Calculated properties

With HISS, we obtain for Hf$_{2}$ZrTiS$_{4}$Se$_{4}$ (C2/m) a computed minimum direct energy gap of 1.255 eV.

With HSE, we obtain for TaRu$_{2}$In (Fm$\bar{3}$m) (at the lattice parameters of TaRu$_{2}$Al) (remark: doubtful) a computed minimum direct energy gap of 0.471 eV.

Calculations on FrRb$_{2}$TaO$_{4}$ (I$\bar{4}$2m) (-2% equibiaxial strain in (001)) with DD-PBE0 yield a computed minimum direct energy gap of 6.604 eV.

Calculations on CdInAlSe$_{3}$Te (P1) (under uniaxial strain of +1.2% in the [100] direction) with GGA-PBEsol yield a computed VBM–CBM gap of 1.16 eV.